{"formula": "Pd9AgBi2", "sg": "P4/mmm, No. 123", "case": "at 2 GPa", "xc": "DFT-PBEsol", "electronic DOS in a window of about ±0.4 eV centered on the Fermi energy [states/eV per atom]": 0.639}
{"formula": "C26H12Cl4GaS14", "sg": "P21/m", "xc": "PBEsol+D3(BJ)", "remark": "doubtful: the average over energy may be far from the value at the Fermi level itself, and can even change the other way", "electronic DOS in a window of about ±0.4 eV centered on the Fermi energy [states/eV per atom]": 0.057}